Simulation summary

## copper magnesium tin telluride Cu2MgSnTe4 [I-42m]
HSE06+D3 results
formation energy: -0.36 eV per atom